compound, space group, functional, result
Rb3Ba2PuO6, #12, r2SCAN+U, main component Vzz of the EFG tensor at Ba 19.0 ×10²¹ V/m²; EFG asymmetry parameter η at the Ba site 0.01; magnitude of the Ba quadrupole coupling constant 108 MHz; frequency of the uppermost Ba NQR line 54.1 MHz
NaUS3, #11, r2SCAN+rVV10, main component Vzz of the EFG tensor at Na -0.124 ×10²¹ V/m²; EFG asymmetry parameter η at the Na site 0.18; magnitude of the Na quadrupole coupling constant 0.312 MHz; frequency of the uppermost Na NQR line 0.157 MHz
Li3Cr2PaTe6, #12, r2SCAN+rVV10, main component Vzz of the EFG tensor at Cr -0.39 ×10²¹ V/m²; EFG asymmetry parameter η at the Cr site 0.36; magnitude of the Cr quadrupole coupling constant 1.42 MHz; frequency of the uppermost Cr NQR line 0.728 MHz
CaCoRuP2, #119, DFT (r2SCAN), main component Vzz of the EFG tensor at P -0.92 ×10²¹ V/m²; EFG asymmetry parameter η at the P site 0.12
YSc2MgGa4, R-3m, DFT (r2SCAN), main component Vzz of the EFG tensor at Mg 0.47 ×10²¹ V/m²; EFG asymmetry parameter η at the Mg site 0.00; magnitude of the Mg quadrupole coupling constant 2.25 MHz; frequency of the uppermost Mg NQR line 0.675 MHz
Cs4CuSb2Cl12 layered double perovskite, -, r2SCAN+U+rVV10, main component Vzz of the EFG tensor at Cu -9.45 ×10²¹ V/m²; EFG asymmetry parameter η at the Cu site 0.01; magnitude of the Cu quadrupole coupling constant 50.3 MHz; frequency of the uppermost Cu NQR line 25.1 MHz; main component Vzz of the EFG tensor at Sb -7.44 ×10²¹ V/m²; EFG asymmetry parameter η at the Sb site 0.40
Cs2Hg2GeBr4, #139, r2SCAN+rVV10, main component Vzz of the EFG tensor at Cs 3.44 ×10²¹ V/m²; EFG asymmetry parameter η at the Cs site 0.00; magnitude of the Cs quadrupole coupling constant 0.285 MHz; frequency of the uppermost Cs NQR line 0.061 MHz; main component Vzz of the EFG tensor at Ge -10.8 ×10²¹ V/m²; EFG asymmetry parameter η at the Ge site 0.00
C16H22Cl2N2O6PdS2, #2, r2SCAN+rVV10, main component Vzz of the EFG tensor at N -3.94 ×10²¹ V/m²; EFG asymmetry parameter η at the N site 0.09; magnitude of the N quadrupole coupling constant 1.95 MHz; frequency of the uppermost N NQR line 1.50 MHz; main component Vzz of the EFG tensor at S -20.8 ×10²¹ V/m²; EFG asymmetry parameter η at the S site 0.40